Simulation summary

non-crystalline In–Ga–Zn oxide with [In]:[Ga]:[Zn] = 1:4:1, O atom (bonded to 3 Ga; to 3 Ga and 1 Zn without the defect; 2.89 Å from the defect) at an O vacancy holding one H (charge +1; as H on metal; the missing O was bonded to 1 In and 2 Ga; nearest metals Zn at 2.0 Å, In at 2.3 Å, Ga at 2.7 Å, Ga at 3.1 Å and Ga at 3.4 Å); r2SCAN (remark: such values missed their lab check; a learned potential made the glass; includes a lasting rearrangement of the glass); oxygen-17 quadrupolar coupling C_Q 5.04 MHz; electric field gradient asymmetry parameter 0.78
amorphous Al$_{2}$O$_{3}$ with 7.2 OH/nm², reaction MoCl5 → MoCl4* + Cl* at a full inhibitor layer of ethanol (bound by EtOH + OH* → C2H5O* + H2O; 5.4 per nm²), in-plane cell area 1.11 nm²; optB88-vdW//r²SCAN+rVV10 (remark: not checked against measurements; one patch of a glass that a learned potential made; the slab has a lower form; the top may be a constrained point on the way into the layer); apparent barrier (transition state vs. separated reactants) 0.18 eV; E$_{TS}$(inhibited) − E$_{TS}$(uninhibited), each at its best site 1.76 eV
the aqueous cleavage of the Si-Si bond of Si(OH)3-SiH3 (a cluster model of silicon) by NH2O⁻, 3 further explicit waters, etchant at 1 mol/L, associative path; r²SCAN-D4/SMD//B3LYP-D4 (remark: this method missed its lab check; B3LYP-D4 and ωB97M-V disagree, so the saddle may be misplaced); largest free energy barrier at 25 °C measured from the reactants or any preceding minimum 54.7 kJ mol⁻¹; log₁₀(k$_{TST}$/s⁻¹) per bond (25 °C, [etchant] = 1 M) 3.2
gaseous IrCp(PMe3)⁻, doublet, anion of: (cyclopentadienyl)(trimethylphosphine)iridium; ωB97X-D3(BJ); center-to-ligand d$_{min}$(Ir–C) 2.270 Å; longest Ir(center)–C(ligand) distance 2.330 Å; iridium–phosphorus distance 2.134 Å; Cp–Ir–P bond angle 151 degrees
pristine copper (111) substrate, Zr atom (bonded to 4 I, and to 3 Cu of the surface) of intact adsorbed ZrI4, coverage = 1.14/nm2; RPBE ΔSCF on r²SCAN+rVV10 geometries (remark: not checked against measurements; less sure for a transition metal in a compound); ΔE$_{B}$(Zr 3d5/2) relative to Zr bound to 4 I in ZrI$_{4}$(g), with the adsorbate-free work function φ added to the Fermi-referenced E$_{B}$ -3.00 eV
amorphous SiO$_{2}$ with 4.1 OH/nm², reaction O-H* + RuCpEt(CO)2 → O-RuEt(CO)2* + CpH (RuCpEt(CO)2 = dicarbonyl(cyclopentadienyl)(ethyl)ruthenium), 1.45 nm² surface unit cell, gas-phase pressure of 10 Pa; transition-state theory on HSE06-D3(BJ)//r²SCAN+rVV10 (remark: r2SCAN+rVV10 missed its lab check on sticking probabilities; one patch of a glass that a learned potential made; the adsorbed and transition states count from slightly different forms of the surface; the reference surface relaxed to a lower form; the slab has a lower form; with estimated vibrations); log10(k/s⁻¹) from the adsorbed state at 250 °C -0.9
C in place of one N atom 0.8 Å below the N-terminated ε-TaN(10-11) surface; BEEF-vdW on rescaled rev-vdW-DF2 geometries (remark: the same calculation in rev-vdW-DF2 missed its lab check on pure metals; reference state: run without spin, though it may be magnetic); impurity segregation energy, E(this site) − E(same site type 4.8 Å deep) 0.37 eV
amorphous InGaZnO4, O atom (bonded to 2 In and 2 Zn; 2.83 Å from the defect) at an O vacancy (charge 0; the missing O was bonded to 1 In, 1 Ga and 2 Zn; nearest metals Ga at 1.8 Å, In at 2.3 Å, Zn at 2.5 Å, Zn at 2.5 Å and Zn at 3.2 Å); LAK on r²SCAN geometries (remark: such values missed their lab check; a learned potential made the glass); oxygen-17 quadrupolar coupling C_Q -0.93 MHz